Calculations on Mn₃Co₄Ga in #123 with DFT-r2SCAN yield a shear modulus of 116 GPa and a Young's modulus of 292 GPa.
With DFT-r2SCAN, we obtain for weberite Pb₂Sb₂O₇ in #46 a shear modulus of 73 GPa and a Young's modulus of 185 GPa.